First-principles data

crystal	space group	case	functional	remark	result
hexagonal tungsten carbide	-	silicon-on-carbon substitution, x_Si = 5.56%	r²SCAN	-	DOS within ~0.4 eV of E_F 0.168 states/eV per atom
rhombohedral iridium (Ir)	R-3m, no. 166	(10-11) slab, t_film = 11.7 Å	GGA-PBEsol	-	surface energy γ 2.82 J m⁻²
Ag3Br2Cl2	P-1	(100) surface, 7.8 Å film	HSE06	-	conduction band minimum below the vacuum level 6.62 eV
hexagonal Sc3O	P6322, no. 182	neutral nitrogen interstitial, O-rich limit, 24-atom supercell	mBEEF	doubtful: it includes the strain energy of another functional's geometry	E_form -3.51 eV
orthorhombic Tl2SnTe5	Fmmm, no. 69	neutral tellurium-on-thallium antisite (next to 12 Te and 2 Tl), 32-atom cell, chemical potentials of the pure elements	SOGGA	doubtful: it includes the strain energy of another functional's geometry	E_form 1.50 eV
Sc4Ru3Si	-	(110) film, about 9 Å thick (on the ordered crystal's own axes), with Os for the outermost Ru	GGA-PBEsol	-	electron work function 4.29 eV
Sr2IrGa2	C2/m	-	HSE06	-	computed bandgap 0.00 eV
trigonal niobium diboride (NbB2)	P-3m1, no. 164	vanadium-on-niobium substitution, 1-in-18 replacement	r2SCAN+SOC	-	substitution energy 0.23 eV
monoclinic Hf3ZrTa2W2Si4	Pm, no. 6	-	TM	doubtful: it includes the strain energy of another functional's geometry	formation energy referenced to the Pmn21 phases of Hf2TaWSi2 and Zr2TaWSi2 0.400 meV atom⁻¹
trigonal SrAl2Ge2O8	P-3, no. 147	-	vdW-DF3-opt1	doubtful	hole conductivity effective mass (directional harmonic mean) 5.692 mₑ
FeAl3Si2	Pbcn	-	WC	-	DOS within ~0.4 eV of E_F 0.260 states/eV per atom
trigonal KNiIrCl6	P312, no. 149	-	LDA	-	computed energy gap between occupied and unoccupied states 0.865 eV